formula; symmetry; theory; result
InGeTe3; P-31m; r2SCAN+rVV10; "mass per unit volume 5.90 g/cc; ΔE vs. competing phases -24 meV atom⁻¹; cohesive energy 3.09 eV per atom"
MgPtBi; F-43m, No. 216; DFT-r2SCAN; "mass per unit volume 10.53 g/cc; cohesive energy 3.83 eV per atom; electronic DOS g(E_F) 0.37 per eV per atom"
MgZn2As2; P-3m1, No. 164; r2SCAN+rVV10; "mass per unit volume 5.39 g/cc; ΔE vs. competing phases -29 meV atom⁻¹; cohesive energy 2.69 eV per atom"
Cd3Zn5Br16; P2/m; r2SCAN+rVV10; "mass per unit volume 5.10 g/cc; ΔE vs. competing phases 36 meV atom⁻¹; cohesive energy 2.49 eV per atom"